- 4H-SiC, P–Mg complex (P_C–Mg_Si), 4H polytype, charge +1, spin 1, on the quasi-cubic site of C and the quasi-cubic site of Si, about Cs symmetry, nucleus: C with 4 Si at 1.87 to 1.90 Å, 2.85 Å from the atom with the most spin, mean of 2 alike: r2SCAN on HSE06 geometries (remark: in a test radical the isotropic part was over 25% off the all-electron value) ¹³C Fermi contact term a 7.12 MHz, ¹³C anisotropic hyperfine parameter b (A∥ = a + 2b) 2.97 MHz
- cubic diamond (C), Hf at a substitutional site (Hf_C), charge -1, spin 1/2, about D2d symmetry, nucleus: C with 4 C at 1.54 to 1.57 Å, 2.96 Å from the atom with the most spin, mean of 8 alike: DD-PBE0 on HSE06 geometries ¹³C Fermi contact term a 9.50 MHz, ¹³C anisotropic hyperfine parameter b (A∥ = a + 2b) 0.33 MHz, Voronoi spin population of the atom 0.010 electrons